Calculated properties

## monoclinic BaLaBiI8 [#5]
PBEsol+D3(BJ) results
remark: doubtful
hole mass (harmonic mean over directions): 0.816 m_e

## cubic yttrium(III) oxide, (001) plane strained biaxially by -3%, remaining dimensions unchanged
DFT (PBEsol) results
remark: doubtful
hole mass (harmonic mean over directions): 3.888 m_e

## Pb2LaNbO6 [Pmm2]
DFT (PBE) results
hole mass (harmonic mean over directions): 0.968 m_e

## monoclinic BaZnOSe [#6]
PW91 results
hole mass (harmonic mean over directions): 0.668 m_e

## Na2TaNbO6 [P4/mmm]
DFT (PBE) results
remark: doubtful
hole mass (harmonic mean over directions): 1.627 m_e

## trigonal ordered Hf0.5Zr0.5S2 [#164], (0001) biaxial strain, ε = -2.4%
PBE+D3(BJ) results
hole mass (harmonic mean over directions): 0.397 m_e
energy relative to the unstrained cell: 13.97 meV/atom
mean in-plane stress, positive in tension: -4.379 GPa

## monoclinic SrC2N2Se2 [#15]
DFT (r2SCAN) results
remark: doubtful
hole mass (harmonic mean over directions): 1.811 m_e

## trigonal ordered CuIn0.5Al0.5O2 [#164], fixed Cu2GaAlO4 cell
PBE+U results
remark: doubtful
hole mass (harmonic mean over directions): 2.124 m_e

## BaSrTi2O6 [P4/mmm], on the lattice of BaSrHf2O6
DFT (r2SCAN) results
remark: doubtful
hole mass (harmonic mean over directions): 1.319 m_e

## tetragonal ordered InP0.8As0.2 [#119], (001) biaxial strain, ε = -0.75%
PBE+D4 results
hole mass (harmonic mean over directions): 0.076 m_e
energy relative to the unstrained cell: 0.757 meV/atom
mean in-plane stress, positive in tension: -0.628 GPa

## tetragonal ordered Sr0.5Ca0.5Mo0.5W0.5O4 [#82], (001) biaxial strain, ε = +3%
DFT (r2SCAN) results
remark: doubtful
hole mass (harmonic mean over directions): 2.829 m_e

## orthorhombic B3Sb2As [#44], (001) biaxial strain, ε = -0.75%
TASK results
hole mass (harmonic mean over directions): 0.186 m_e